Simulation summary

- vapor-phase exchange reaction of PtCl2(CO)2 with SiH3N(CH3)2 yielding Pt(N(CH3)2)Cl(CO)2 and SiH3Cl: ωB97X-D3(BJ) entropy change of the reaction at 298 K and 1 bar -17.5 J/(mol K), zero-point energy correction to the reaction enthalpy -1.5 kJ/mol
- rutile-type TiO2–SiO2 superlattice with (101) interfaces, 1/1 cation-layer stacking, stress-free, P21 symmetry, ideal rutile axes: r²SCAN+rVV10 (remark: not checked against measurements; undoped rutile TiO2 comes out much too soft) mean Ti polar displacement ⟨ua⟩ 0.000 Å, site-averaged Ti polar displacement δb 0.082 Å, average polar displacement of Ti along c 0.000 Å